DFT results

Calculations on an O atom (bonded to 2 In and 2 Ga; 3.70 Å from the defect) at interstitial H (charge -1; as H on metal; nearest metals In at 1.8 Å, In at 1.9 Å, Zn at 3.0 Å, In at 3.2 Å and Ga at 3.2 Å) in a-In–Ga–Zn–O with cation ratio In:Ga:Zn = 3:2:1 with LAK on r2SCAN geometries (remark: such values missed their lab check; a learned potential made the glass; usually not the lowest form at this charge; includes a lasting rearrangement of the glass; the sign means little, as η is near 1) yield a ¹⁷O QCC (C_Q) of 2.34 MHz.

With PBEsol ΔSCF on r2SCAN+rVV10 geometries, we obtain for a surface Hf atom (bonded to 5 O, and to C of the adsorbate; 1.0 Å below the adsorbate-free surface's top heavy atom) beside reacted CF2 (split into CF (on Hf and O) and F (on Hf)) on HfO2(-111) (monoclinic, clean surface) (coverage 0.76 per nm²) (remark: its lab check passed, but had no case like this; other products may be lower; less sure for a transition metal in a compound) a hafnium 4f7/2 core-electron binding energy shift (ΔCEBE) from the same level in the substrate of -0.07 eV.